Simulation summary

r2SCAN meta-GGA predicts that Ca2PF (space group Pmmn) has a bulk over shear modulus of 1.71, a longitudinal sound speed of 6.45 km/s, a transverse sound speed of 3.70 km/s, a mean sound speed of 4.11 km/s, a Debye temperature of 442 K and a minimum lattice thermal conductivity of 1.0 W/(m K).

r2SCAN meta-GGA gives Al3FeZr2 (space group R-3m) (remark: metallic, and in good metals electrons carry most of the heat) a bulk over shear modulus of 1.43, a longitudinal sound speed of 6.75 km/s, a transverse sound speed of 4.06 km/s, a mean sound speed of 4.49 km/s, a Debye temperature of 520 K and a minimum lattice thermal conductivity of 1.3 W/(m K).

r2SCAN meta-GGA gives PdNi2Nb2 (space group P4/mbm) (remark: metallic, and in good metals electrons carry most of the heat) a bulk over shear modulus of 2.75, a longitudinal sound speed of 5.83 km/s, a transverse sound speed of 2.88 km/s, a mean sound speed of 3.24 km/s, a Debye temperature of 396 K and a minimum lattice thermal conductivity of 1.1 W/(m K).

r2SCAN meta-GGA predicts that AgPO4 (space group C2/c) has a bulk over shear modulus of 1.55, a longitudinal sound speed of 3.85 km/s, a transverse sound speed of 2.27 km/s, a mean sound speed of 2.51 km/s, a Debye temperature of 312 K and a minimum lattice thermal conductivity of 0.81 W/(m K).